Simulation summary

We ran DFT (r2SCAN) on monoclinic La2ZnGa2 (C2/m, no. 12) and found that its average net Bader charge per La atom is 1.27 e, its average net Bader charge per Zn atom is -0.49 e and its average net Bader charge per Ga atom is -1.03 e. We ran DFT (r2SCAN) on orthorhombic CaMgAuAl (Amm2, no. 38) and found that its unscreened free-electron (Drude) plasma energy is 4.15 eV, its minimum Drude plasma frequency over polarization directions is 3.68 eV, its lowest-energy plasmon is 11.88 eV, its −Re(ε)/Im(ε) at a wavelength of 633 nm is 0.07, its opaque-surface solar absorptance α_sol is 37 % and its visible light transmittance of a 10 nm film is 25 %.